decomposition of surface-bound CH2C(C)CH to surface-bound CHC(C)CH and hydrogen adatom on Mo(111) by harmonic transition-state theory on rev-vdW-DF2 (remark: this method missed its lab check on barriers) -> log10 k_fwd (s⁻¹) at 200 °C 5.9, log10 k_fwd (s⁻¹) at 300 °C 7.2, log10 k_fwd (s⁻¹) at 400 °C 8.0, log10 of the backward rate constant in site⁻¹ s⁻¹ at 300 °C and unit coverages 4.5
reaction NH3* → NH2* + H* on Ru(0001) precovered with 0.6 cymene per nm², 1.59 nm² cell, cymene: p-cymene by harmonic transition-state theory on RPBE//rev-vdW-DF2 -> log10 k_fwd (s⁻¹) at 200 °C 1.3, log10 k_fwd (s⁻¹) at 300 °C 3.3, log10 k_fwd (s⁻¹) at 400 °C 4.7, log10 of the backward rate constant in site⁻¹ s⁻¹ at 300 °C and unit coverages 2.5
the reaction Rh(acac)(CO)2* + O* → Rh(CH3C(O)CHC(CH2)O)(CO)2* + OH* on Rh(211), acac: acetylacetonate by harmonic transition-state theory on RPBE//rev-vdW-DF2 -> log10 of the site-normalized forward rate constant in s⁻¹ at unit coverages, 200 °C -3.3, log10 of the site-normalized forward rate constant in s⁻¹ at unit coverages, 300 °C -0.6, log10 of the site-normalized forward rate constant in s⁻¹ at unit coverages, 400 °C 1.3, log10 of the backward rate constant in site⁻¹ s⁻¹ at 300 °C and unit coverages -0.9